Simulation summary

GB diffusion of Si in bcc W (along the Σ5(310)[001] STGB) was studied in r2SCAN meta-GGA (remark: this method missed its lab check), where its E<sub>seg</sub> relative to the most stable bulk W site (negative = bound) equals -1.13 eV.